HSE06 hybrid DFT predicts that trigonal ordered Rb0.5K1.5NaAs (P3m1, trigonal) has a formation enthalpy of -0.4 eV atom⁻¹.
HSEsol gives tetragonal dizirconium silicide (I4/mcm, tetragonal) an average DOS within approximately ±0.4 eV of the Fermi level of 0.388 states/eV per atom.
r2SCAN meta-GGA gives trigonal La3 S1 Sb2(10-10) (P-3m1, trigonal) (7.7 Å thin film) a mean nearest-neighbor separation of 2.970 Å, a film thickness measured between the outermost atomic centers of 6.432 Å and a minimum atomic pair distance r_min of 2.771 Å.
r2SCAN meta-GGA predicts that monoclinic Hf2 N3 Sc2(001) (C2/m, monoclinic) (10.8 Å thin film) has a vacuum work function of 3.0 eV.
optB88-vdW gives Mn substituting for Hf (13-fold site) in tetragonal Hf5 Te4 (I4/m, tetragonal) (sublattice concentration 1/15) (remark: doubtful: it includes the strain energy of another functional's geometry) a substitutional energy of 1.3 eV.
r2SCAN meta-GGA predicts that Ti substituting for Sb in monoclinic O4 Rh1 Sb1 (P2_1/c, monoclinic) (25% Ti-doped) (remark: doubtful) has a total magnetic moment per cell of 1 Bohr magnetons.
MACE-MPA-0 (machine-learned potential) predicts that monoclinic Ba2 N3 Ta1(001) (C2/c, monoclinic) (6.6 Å thin film) has a specific surface energy of 0.6 J/m2.
DFT (PBEsol) predicts that a (100) film of Au2Cu8Ge (about 13 Å thick (on the ordered crystal's own axes), with Hg for the outermost Au) has a mean nearest-neighbor separation of 2.512 Å, a vertical distance between the top and bottom atoms of 10.98 Å and a nearest-neighbor distance between a substituted site and the rest of the film of 2.611 Å.
PET-MAD-S 1.6 (machine-learned potential) predicts that LaPdGaAl2 (Imm2) has a lowest ω_opt(Γ) (< 0 if imaginary) of 73.62 1/cm.
DFT (PBEsol) predicts that Ba4SbS2 (Cmcm) has a volume per atom of 37 Å³ per atom.
r2SCAN+rVV10 predicts that orthorhombic Ni1 Ru1 Si1(100) (Pnma, orthorhombic) (8.2 Å thin film) has an average DOS within approximately ±0.2 eV of the Fermi level of 0.991 states/eV per atom.
HISS gives a (110) film of Mo1 Ni2 Zn1 (approximately 7 Å thick) an average DOS within approximately ±0.2 eV of the Fermi level of 0.401 states/eV per atom.